Simulation summary

Ag3UCl8 (C222) by r²SCAN+U => hole mass (along b) 1.8 m_e, hole mass (along c) 3.7 m_e, hole mass (along a) 14 m_e
TiK2OSe2 (No. 12) by r²SCAN+rVV10 => electrons per atom (filled shells, Se 4p) 5.0, band centre from the valence band top (filled shells, Se 4p) -0.93 eV
GaNb5B2 (No. 140) by r²SCAN => nearest neighbours (B–B) 2.01 Å, nearest neighbours (Nb–B) 2.41 Å, nearest neighbours (Nb–Ga) 2.70 Å
TcAg3Br6Cl2 (No. 12) by r²SCAN+rVV10 => states at the Fermi level per eV per atom of its element (Ag 4d) 0.65, states at the Fermi level per eV per atom of its element (Tc 4d) 0.24, states at the Fermi level per eV per atom of its element (Br 4p) 0.33, states at the Fermi level per eV per atom of its element (Cl 3p) 0.73
Bi2O3 (No. 14) by r²SCAN + spin-orbit coupling => valence spin splitting 0.00 meV, valence spin splitting coefficient α 0.00 eV Å, conduction spin splitting 0.00 meV, conduction spin splitting coefficient α 0.00 eV Å
YTl2P2S7 (No. 15) by r²SCAN+rVV10 shifted to the HSE06 gap => refractive index at long wavelengths 2.40, electronic permittivity 5.77, refractive index at 589 nm 2.53, birefringence at long wavelengths 0.106, birefringence at 589 nm 0.119, Abbe number 15
NpPbNa2O6 (No. 14) by r²SCAN => magnetic moment 0.00 μB/atom
CuRuHfSc (No. 99) by r²SCAN => interband ε2 (0.5 eV) 6.8, interband ε2 (0.75 eV) 16, interband ε2 (1 eV) 21, interband ε2 (1.25 eV) 18, interband ε2 (1.5 eV) 19, interband ε2 (2 eV) 16
La2AgGa3 (P3m1) by r²SCAN => colour CIELAB (L*) 80, colour CIELAB (a*) 0.00, colour CIELAB (b*) 0.00, colour CIELAB (C*) 0.00
FeNiPd14 (Amm2) by r²SCAN => magnetic moment 0.58 μB/atom
Zr4NiZn3 (P4/mmm) by r²SCAN => states at the Fermi level per eV per atom of its element (Zr 4d) 0.60, states at the Fermi level per eV per atom of its element (Ni 3d) 0.60, states at the Fermi level per eV per atom of its element (Zn 3d) 0.006
Au6Pd2Cr (No. 12) by r²SCAN => quadrupole coupling size (Pd) 36.8 MHz, highest NQR line (Pd) 11.0 MHz
RbScCr2O8 (Pnma) by r²SCAN => volume 15.4 Å³/atom
Ca5PdAu2 (Pbam) by r²SCAN => formation energy -0.65 eV/atom
Bi2Ba5O2 (No. 12) by r²SCAN shifted to the HSE06 gap + spin-orbit coupling => refractive index at 589 nm (nearly perpendicular to the bc plane) 3.31, refractive index at 589 nm (along b) 3.19, refractive index at 589 nm (at 7° from c) 3.66
BiYTe3 (No. 160) by r²SCAN+rVV10 => calculated band gap 1.26 eV